Task: estimate the SOGGA result for the Pd₈Cu₂In (100) surface in C2/m (19.8-Å-thick slab).
Answer: density of states within about 0.2 eV of the Fermi energy 0.977 states/eV per atom

Q: What does GGA-PBEsol give for the IrCo₂Pt (100) surface in P4/nmm (5.6-Å-thick slab)?
A: The surface energy per unit area is 2.8 J m⁻².

Q: What does r2SCAN+rVV10 give for a substitutional lithium impurity at the aluminum site in α-Ti₃AlC₂ (1 of 8 replaced)?
A: The substitution energy is 1.9 eV.

Task: estimate the GGA-PBEsol result for a (001) surface slab of Mg₂Zr₂Zn (film thickness ~10 Å, plane indexed on the ordered lattice, Cd replacing the outermost Mg atoms).
Answer: average nearest-neighbor distance 2.928 angstrom, z_max − z_min of the atomic positions 7.763 angstrom and substituent–host NN distance in the slab 3.027 angstrom

Q: What does GGA-PBEsol give for Ti₂RuNi₂Al₅ in P4/mmm?
A: The atomic volume is 14 Å³ per atom.

Task: estimate the GFN1-xTB (tight binding) result for an atomically thin sheet of SnPt₃S₈.
Answer: calculated max. energy gap near EF 1.577 eV and calculated HOMO-LUMO energy gap ΔEHL 1.577 eV

Task: estimate the HSE result for the RuCo₂GeSi₂ (110) surface in P4mm (4.1-Å-thick slab).
Answer: density of states within about 0.2 eV of the Fermi energy 0.176 states/eV per atom, degree of spin polarisation around EF 7.77 % and largest local magnetic moment (spin contribution) 1.421 μ_B

Q: What does PET-OMat-S (machine-learned potential) give for Co₃CuNi in Cm?
A: The G_Hill is 80.99 GPa, the VRH Young's modulus is 211.4 GPa, the max. Γ phonon freq. (computed cell) is 261.9 cm^-1, the enthalpy of mixing ΔH_mix from the I4/m end members Co₄Ni and Cu₄Ni is 68.45 meV per atom, the polycrystalline Poisson's ratio ν (Hill average) is 0.305 and the longitudinal sound speed in the polycrystalline material is 5.661 km s⁻¹.

Task: estimate the N12 result for the SrZnOTe (11-20) surface in P6₃mc (6.2-Å-thick slab).
Answer: ionization potential (IP) 4.6 eV

Q: What does r²SCAN give for BaAs₂Te₂Se₆ in P-1?
A: The hole effective mass mh* harmonically averaged over directions is 0.478 mₑ.

Task: estimate the GGA-PBEsol result for the (010) surface of CrRh2 in Cmcm (20.5 Å film).
Answer: surface energy per unit area 3.2 J m⁻²

Q: What does GGA-PBEsol give for the MoNiCu₂ (110) surface in P4mm (3.7-Å-thick slab)?
A: The density of states within about 0.2 eV of the Fermi energy is 0.675 states/eV per atom.

Q: What does r2SCAN+rVV10 give for the (010) surface of Ti4Fe2As3 in Amm2 (16.6 Å film) (remark: doubtful: it includes the strain energy of another functional's geometry)?
A: The surface energy per unit area is 2.0 J m⁻².

Q: What does r²SCAN give for the CoAuSn₄ (101) surface in P4/mmm (14.8-Å-thick slab)?
A: The density of states within about 0.2 eV of the Fermi energy is 0.514 states/eV per atom.

Task: estimate the rev-vdW-DF2 result for the Rb₂ZrCl₄Br₂ (010) surface in C2/m (3.6-Å-thick slab) (remark: doubtful: it includes the strain energy of another functional's geometry).
Answer: surface energy per unit area 0.2 J m⁻²

Task: estimate the GGA-PBEsol result for the (001) surface of CaMg4Pd2 in P42/mnm (8.8 Å film) (remark: doubtful).
Answer: density of states within about 0.2 eV of the Fermi energy 0.558 states/eV per atom

Q: What does DFT-LDA give for a (10-10) surface slab of Zr₆Ga₂Al (film thickness ~13 Å, plane indexed on the ordered lattice, Zn replacing the outermost Ga atoms)?
A: The work function is 3.9 eV.

Task: estimate the r²SCAN result for Sn substituting for Al (next to 3 Mg and 6 Y) in MgYAl in P31m (1 in 9).
Answer: density of states within about 0.4 eV of the Fermi energy 0.390 states/eV per atom

Task: estimate the BEEF-vdW result for neutral platinum on the vanadium site in V₂Fe₃Pt₃ in Pmmm (32-atom cell, μi = μi(pure element)) (remark: doubtful: it includes the strain energy of another functional's geometry).
Answer: defect formation enthalpy ΔHf 0.8 eV

Task: estimate the PET-OMat-S (machine-learned potential) result for Fe₁₂GaSn in P2/m.
Answer: polycrystalline shear wave velocity 2.827 km s⁻¹ and Debye temperature from elastic constants 406.9 K

Task: estimate the M05-2X result for Hf substituting for Mo in β-MoSi2 in P6222 (1 in 9).
Answer: calculated max. energy gap near EF 1.373 eV and calculated HOMO-LUMO energy gap ΔEHL 1.373 eV

Q: What does DFT-LDA give for Cu₂SnS₂Se in Cmc2₁?
A: The calculated electronic band gap is 0.0 eV.

Q: What does DFT-LDA give for neutral interstitial phosphorus in In₃AlPSb₃ in Pmm2 (simulation box of 32 atoms)?
A: The calculated HOMO-LUMO energy gap ΔEHL is 0.000 eV.

Q: What does AM05 give for a substitutional sodium impurity at the silicon site in hexagonal YSi₂ (6.25% Na-doped) (remark: doubtful)?
A: The density of states within about 0.4 eV of the Fermi energy is 0.484 states/eV per atom.